Calculated properties

According to r²SCAN+rVV10, a P4mm KNbO3(001) ferroelectric capacitor with SrO-terminated SrVO3(001) top and bottom electrodes in short circuit (17 cation planes thick, ending in NbO2, cubic perovskite SrVO3 strained to fit the film, abrupt single-domain model, at the interface that the polarization points away from) (remark: not checked against measurements) has an areal density of contacts between niobium in the film and strontium in the electrode of 25.4 per nm², a shortest contact distance between film Nb and electrode Sr atoms of 3.51 Å, an average Nb(film)–Sr(electrode) contact distance of 3.51 Å, an areal density of contacts between potassium in the film and strontium in the electrode of 6.3 per nm², a shortest contact distance between film K and electrode Sr atoms of 4.10 Å and an average K(film)–Sr(electrode) contact distance of 4.10 Å.